DFT results

Na₂BiSbO₆ [R3, rhombohedral], +2% biaxial (0001) strain at constant perpendicular cell length / PBE+D3(BJ) / calculated smallest direct gap 1.306 eV
zinc-blende InP [F-43m] / r2SCAN meta-GGA / calculated smallest direct gap 1.040 eV; vs experiment: band gap 1.35 eV (sphalerite, at Γ)
GeBi₂Sb₂Se₇ [P3m1, trigonal], under +3% shear between [11̄00] and [0001] / PBE0@PBE (remark: doubtful: the step to a band edge, which was taken from another method's bands, may not hold here) / calculated smallest direct gap 0.725 eV
Zn₄GeSiO₈ [I4̄, tetragonal], under +3.6% shear between [001] and [100] / DFT-LDA / calculated smallest direct gap 2.568 eV